First-principles data

Calculations on a loss peak (mostly the umbrella of CH3 bonded to Si) in the infrared difference spectrum (after less before, reacting groups only, field normal to the surface, 20 cm-1 line width) of the step O-SiMe3* + GaMe3 → O-GaMe2* + SiMe4 (earlier: SiMe3(NMe2) binds at O-H and loses NMe2 as HNMe2) on hydroxylated (101) face of α-cristobalite SiO$_{2}$ with 4.9 OH nm⁻² present as single silanols (cell area 1.6 nm²) with r2SCAN+rVV10 (remark: such values missed their lab check in r2SCAN+rVV10; the product may have lower forms) yield an ω$_{harm}$ of 1274 cm⁻¹.